DFT results

Task: estimate the PBE result for a C_N center (site 2 of 3) in Al5GaN6 [P31m, no. 157] (doped with 5.56% carbon).
Answer: computed largest energy gap near the Fermi level 2.851 eV and computed E_gap (HOMO-LUMO) 0.229 eV